DFT results

Q: What does rev-vdW-DF2//r²SCAN+rVV10 give for the reaction Ru(EtCp)2 → C14H17Ru* + H* (by C-H scission, on the surface's metal atoms; Ru(EtCp)2 = bis(ethylcyclopentadienyl)ruthenium) at a full inhibitor layer of N,N-dimethylaniline (bound by PhNMe2 → C8H10N* + ½ H2; 2.2 per nm²), less one molecule per cell, on bare (100) face of TiN (1.78 nm² supercell) (remark: not checked against measurements; its electronic state is in doubt)?
A: The adsorbed-product state energy with respect to the isolated reactants is 0.87 eV.

Task: estimate the r²SCAN+rVV10 result for the band of the O-H stretch of hydrogen-bonded OH bonded to Si (the 2nd highest in wavenumber of 3 such; one mode per cell) at the reacting site after the step O-H* + Si(nPr)(OMe)3 → O-Si(nPr)(OMe)2* + MeOH on α-cristobalite SiO₂(101) slab bearing 4.9 single silanols (≡Si-OH) per square nanometer of surface (cell area 1.6 nm²) (remark: the product may have lower forms).
Answer: ⟨d⟩ of the stretching bonds 0.973 angstrom, Cartesian spring constant between the bonded atoms along the internuclear axis 43.7 eV/Å² and H···O hydrogen-bond length 1.84 angstrom

Q: What does HSE06 on r²SCAN+rVV10 geometries give for the planar-constrained layered hexagonal phase of Al₀.₆₇Sc₀.₃₃N with 8.33% of the cations replaced by Mg and 8.33% of the anions by O (σ = 0, single SQS configuration, Al₂₈Sc₁₆Mg₄N₄₄O₄) (remark: not checked against measurements)?
A: The energy above the wurtzite phase is 65.8 meV per formula unit.

Task: estimate the HSE06-D3(BJ)//r²SCAN+rVV10 result for the ligand transfer F* + SiCl4 → Cl* + SiFCl3, which hands Cl to the added Al atom (originally bonded to 5 F) on α-AlF3(01-12) with one added AlF3 unit (1.92 nm² cell) (remark: r2SCAN+rVV10 missed its lab check on barriers; a higher saddle may lie on the way; the barrier may be largely the molecule's release from another site; the product has a lower form).
Answer: overall energy barrier, desorption included (largest energy rise from any state to any later state) 1.36 eV